cyclo[C(CH$_2$CH$_3$)CH$_2$CH$_2$CH$_2$CH]_ads → cyclo[C(CH$_2$CH$_3$)CH$_2$CH$_2$CHCH]_ads + H_ads at the ruthenium (10$\bar{1}$5) surface by harmonic transition-state theory on rev-vdW-DF2 (remark: this method missed its lab check on barriers) => log10 of the forward rate constant in s⁻¹ (200 °C) 12.0, log10 of the forward rate constant in s⁻¹ (300 °C) 12.3, log10 of the forward rate constant in s⁻¹ (400 °C) 12.5, log10 of the backward rate constant in s⁻¹ (300 °C, per site at unit coverages) 7.2, log10 of the reaction probability per collision from the gas (300 °C) 0.0
Ti(NH$_3$)Cl* → Ti(HCl)(NH$_2$)* on N/Ti-terminated TiN(100) by harmonic transition-state theory on RPBE//rev-vdW-DF2 => log10 of the forward rate constant in s⁻¹ (200 °C) -4.3, log10 of the forward rate constant in s⁻¹ (300 °C) -1.2, log10 of the forward rate constant in s⁻¹ (400 °C) 1.0, log10 of the backward rate constant in s⁻¹ (300 °C) 11.3
CoCl$_2$* → CoCl* + Cl* on Co(0001) by harmonic transition-state theory on optB88-vdW//rev-vdW-DF2 (remark: the same calculation in rev-vdW-DF2 missed its lab check on barriers; it probably has a faster way to split) => log10 of the forward rate constant in s⁻¹ (200 °C) 9.9, log10 of the forward rate constant in s⁻¹ (300 °C) 10.4, log10 of the forward rate constant in s⁻¹ (400 °C) 10.7, log10 of the backward rate constant in s⁻¹ (300 °C, per site at unit coverages) 10.7, log10 of the reaction probability per collision from the gas (300 °C) 0.0
the reaction Ni(CH2CHCH2)(CH2CHCH)* → Ni(CH2CHCH2)* + CH2CHCH* on Al/Ni-terminated NiAl(110) by harmonic transition-state theory on r2SCAN+rVV10//rev-vdW-DF2 (remark: the same calculation in rev-vdW-DF2 missed its lab check on barriers; the saddle has no imaginary mode on a rigid slab) => log10 of the forward rate constant in s⁻¹ (200 °C) 6.3, log10 of the forward rate constant in s⁻¹ (300 °C) 7.5, log10 of the forward rate constant in s⁻¹ (400 °C) 8.3, log10 of the backward rate constant in s⁻¹ (300 °C, per site at unit coverages) 8.4
Ni(CO)$_3$* → Ni(CO)$_2$* + CO* on Ni-terminated δ-Ni$_2$Si(100) (b < a < c) by harmonic transition-state theory on rev-vdW-DF2 (remark: this method missed its lab check on barriers) => log10 of the forward rate constant in s⁻¹ (200 °C) 9.1, log10 of the forward rate constant in s⁻¹ (300 °C) 9.8, log10 of the forward rate constant in s⁻¹ (400 °C) 10.3, log10 of the backward rate constant in s⁻¹ (300 °C, per site at unit coverages) 7.7
reaction Mo(PhEt)* + O* → Mo* + cyclo[C(CH2CH3)(O)CHCHCHCHCH]* on Mo(321), PhEt: ethylbenzene by harmonic transition-state theory on r2SCAN+rVV10//rev-vdW-DF2 (remark: the same calculation in rev-vdW-DF2 missed its lab check on barriers; the saddle is only one stage's, and another may be higher; the barrier may be too low, as DFT didn't follow the whole path; DFT didn't follow the whole path) => log10 of the forward rate constant in s⁻¹ (200 °C, per site at unit coverages) -15.5, log10 of the forward rate constant in s⁻¹ (300 °C, per site at unit coverages) -10.5, log10 of the forward rate constant in s⁻¹ (400 °C, per site at unit coverages) -7.1, log10 of the backward rate constant in s⁻¹ (300 °C, per site at unit coverages) 5.8
H scission step BH$_2$OC(CF$_3$)(CHC(CF$_3$)(O))* → BHOC(CF$_3$)(CHC(CF$_3$)(O))* + H* on the (211) facet of Rh by harmonic transition-state theory on RPBE//rev-vdW-DF2 => log10 of the forward rate constant in s⁻¹ (200 °C) 13.0, log10 of the forward rate constant in s⁻¹ (300 °C) 13.1, log10 of the forward rate constant in s⁻¹ (400 °C) 13.1, log10 of the backward rate constant in s⁻¹ (300 °C, per site at unit coverages) 7.4, log10 of the reaction probability per collision from the gas (300 °C) -0.1
AlBr* dissociation to Al* and Br* on Al-terminated Al$_3$Ti(110) by harmonic transition-state theory on optB88-vdW//rev-vdW-DF2 (remark: the same calculation in rev-vdW-DF2 missed its lab check on barriers) => log10 of the forward rate constant in s⁻¹ (200 °C) 6.1, log10 of the forward rate constant in s⁻¹ (300 °C) 7.2, log10 of the forward rate constant in s⁻¹ (400 °C) 8.0, log10 of the backward rate constant in s⁻¹ (300 °C, per site at unit coverages) 9.0, log10 of the reaction probability per collision from the gas (300 °C) 0.0
reaction Al(CH3CH(CH2)CH3)2(CH3O)* → Al(CH3CH(CH2)CH3)2* + CH3O* on Al-terminated Al3Ta(110) by harmonic transition-state theory on rev-vdW-DF2 (remark: this method missed its lab check on barriers; a bond is so stretched that an adsorbate may be little more than its pieces) => log10 of the forward rate constant in s⁻¹ (200 °C) 3.9, log10 of the forward rate constant in s⁻¹ (300 °C) 5.4, log10 of the forward rate constant in s⁻¹ (400 °C) 6.5
SiHCl(a) → SiH(a) + Cl(a) on the Si-terminated (111) face of CoSi$_2$ by harmonic transition-state theory on optB88-vdW//rev-vdW-DF2 (remark: the same calculation in rev-vdW-DF2 missed its lab check on barriers; the barrier may be too low, as DFT didn't follow the whole path) => log10 of the forward rate constant in s⁻¹ (200 °C) 4.5, log10 of the forward rate constant in s⁻¹ (300 °C) 5.9, log10 of the forward rate constant in s⁻¹ (400 °C) 6.9, log10 of the backward rate constant in s⁻¹ (300 °C, per site at unit coverages) 8.3
surface reaction NO(ads) → N(ads) + O(ads) on Si-terminated t-WSi$_2$(112), t = tetragonal by harmonic transition-state theory on optB88-vdW//rev-vdW-DF2 (remark: the same calculation in rev-vdW-DF2 missed its lab check on barriers; the surface itself rearranges) => log10 of the forward rate constant in s⁻¹ (200 °C) 11.8, log10 of the forward rate constant in s⁻¹ (300 °C) 12.1, log10 of the forward rate constant in s⁻¹ (400 °C) 12.3, log10 of the backward rate constant in s⁻¹ (300 °C, per site at unit coverages) -11.5
the reaction CH2C(CH2)C(CH)CH* → CH2C(CH2)CCH* + CH* on Ru/Si-terminated CsCl-type RuSi(110) by harmonic transition-state theory on RPBE//rev-vdW-DF2 (remark: the surface itself rearranges) => log10 of the forward rate constant in s⁻¹ (200 °C) 1.9, log10 of the forward rate constant in s⁻¹ (300 °C) 3.9, log10 of the forward rate constant in s⁻¹ (400 °C) 5.3, log10 of the backward rate constant in s⁻¹ (300 °C, per site at unit coverages) 9.9
the reaction Ni(CH3N(CH3)CHCH(CH3)O)(dmap)* → Ni(dmap)* + CH3N(CH3)CHCH(CH3)O* on Si-terminated NiSi2(111), dmap: 1-dimethylamino-2-propoxide by harmonic transition-state theory on rev-vdW-DF2 (remark: this method missed its lab check on barriers; an earlier saddle may be higher) => log10 of the forward rate constant in s⁻¹ (200 °C) 13.0, log10 of the forward rate constant in s⁻¹ (300 °C) 13.1, log10 of the forward rate constant in s⁻¹ (400 °C) 13.1, log10 of the backward rate constant in s⁻¹ (300 °C, per site at unit coverages) 0.4
reaction Ti(N(CH3)2)2(Cp)* → Ti(N(CH3)2)2* + (Cp)* on Si-terminated TiSi(210) (axes b < c < a) by harmonic transition-state theory on RPBE//rev-vdW-DF2 (remark: the saddle has no imaginary mode on a rigid slab; the surface itself rearranges; DFT didn't follow the whole path) => log10 of the forward rate constant in s⁻¹ (200 °C) 8.3, log10 of the forward rate constant in s⁻¹ (300 °C) 9.3, log10 of the forward rate constant in s⁻¹ (400 °C) 10.0, log10 of the backward rate constant in s⁻¹ (300 °C, per site at unit coverages) 7.7
reaction Ni(EtCp)* → Ni(cyclo[C(CHCH3)CHCHCHCH])* + H* on Ni/Si-terminated NiSi(111) by harmonic transition-state theory on r2SCAN+rVV10//rev-vdW-DF2 (remark: the same calculation in rev-vdW-DF2 missed its lab check on barriers; the barrier may be too low, as DFT didn't follow the whole path) => log10 of the forward rate constant in s⁻¹ (200 °C) 6.5, log10 of the forward rate constant in s⁻¹ (300 °C) 7.6, log10 of the forward rate constant in s⁻¹ (400 °C) 8.4, log10 of the backward rate constant in s⁻¹ (300 °C, per site at unit coverages) 0.4
the reaction C6H6* → CHCHCHCHCHCH* on Ni(111) by harmonic transition-state theory on RPBE//rev-vdW-DF2 => log10 of the forward rate constant in s⁻¹ (200 °C) 0.7, log10 of the forward rate constant in s⁻¹ (300 °C) 2.9, log10 of the forward rate constant in s⁻¹ (400 °C) 4.4, log10 of the backward rate constant in s⁻¹ (300 °C) 10.9, log10 of the reaction probability per collision from the gas (300 °C) -14.0